According to PBEsol on HSE06 geometries, a mercury substitutional (Hg(C)) in cubic carbon (C) in Fd3̄m, cubic (charge +1, spin 3/2, about Td symmetry, nucleus: C with 4 C at 1.49 to 1.56 Å, 1.49 Å from the atom with the most spin, mean of 12 alike) has an isotropic ¹³C hyperfine coupling a of -3.42 MHz, an axial ¹³C hyperfine coupling b (A∥ = a + 2b) of 0.80 MHz and a net spin on the atom (in its Voronoi cell) of 0.019 electrons. According to r²SCAN on HSE06 geometries, a gallium–boron defect pair (Ga(Si)–B(Si)) in 4H-carborundum in P6₃mc, hexagonal (4H polytype, charge -1, spin 1/2, on the hexagonal site of Si and the hexagonal site of Si, about C1 symmetry, nucleus: C with 1 B at 1.82 Å and 3 Si at 1.88 to 1.89 Å, 2.72 Å from the atom with the most spin) (remark: in a test radical the isotropic part was over 25% off the all-electron value) has an isotropic ¹³C hyperfine coupling a of 48.0 MHz and an axial ¹³C hyperfine coupling b (A∥ = a + 2b) of 11.6 MHz.